Computed values

At the PBEsol level, Zn at the B position in calcite-type aluminum orthoborate (1 of 8 replaced) shows a net spin moment of the cell of 1 μB and a largest spin moment on one atom of 0.168 μB. At the r2SCAN level, the (001) facet of orthorhombic barium bromide (Pnma, orthorhombic) (film thickness 19.7 Å) shows a surface energy of 0.25 J/m2.